Task: estimate the ωB97M(2)//PBE0-D3(BJ) result for the gas-phase reaction MgCl(NCO) → MgCl + NCO (remark: not checked against measurements).
Answer: BDE_298 448.5 kJ mol⁻¹

Task: estimate the DFT-LDA result for anatase TiO2 ((101) film at 0% biaxial strain, space group I41/amd) (remark: not checked against measurements).
Answer: energy cost of straining the stress-free cell 0.0 meV per formula unit and average in-plane stress (tensile positive) 0.0 GPa